Calculations on a (110)-oriented monoclinic Ag₂ScLi₂ surface in No. 12 (10.4 Å thick) with GGA-PBEsol yield a density of states within about 0.2 eV of the Fermi energy of 0.560 states/eV per atom.

With HSE, we obtain for neutral Oᵢ in graphite (C) in No. 194 (supercell size: 48 atoms) a calculated occupied-unoccupied gap of 0.163 eV.

With GGA-PBE, we obtain for a (100) thin film of NbSiAs (~10 Å thick, outermost As replaced by N) a calculated band gap of 0.0 eV.

Calculations on KO₃Cl phase II with GGA-PBEsol yield an electron effective mass of 1.19 m_e.